We ran r²SCAN+rVV10 on Ba-doped polar orthorhombic ZrO2 (Pca2₁) with Ba on 3.12% of cation sites and charge-compensating vacancies on 1.56% of O sites (coherent with the (001) plane of the polar phase at +2% biaxial strain, in its own most stable orientation, one SQS supercell (Zr31BaO63)) (remark: not checked against measurements) and found that its calculated energy band gap (counting any defect levels) is 4.21 eV.